Calculated properties

| compound | case | theory | remark | result |
|---|---|---|---|---|
| reaction RuO(tmm)* → RuO* + tmm* on Ru(0001) | tmm: trimethylenemethane | rev-vdW-DF2 | - | r(Ru···C) of the scissile bond in the transition structure 2.83 Å; absolute value of the transition-state imaginary frequency, frozen slab 53 cm^-1; net QTAIM charge on the adsorbate in the transition state -0.46 e; zero-point energy correction to the forward activation energy 0.05 eV |
| Ru atom dissolved interstitially in amorphous HfSiO₄ | mean over cells' lowest sites | PBEsol on r2SCAN geometries | not checked against measurements; a learned potential made the glass | E(4+/3+) - E_VBM 0.25 eV; E(0/−) - E_VBM 2.75 eV |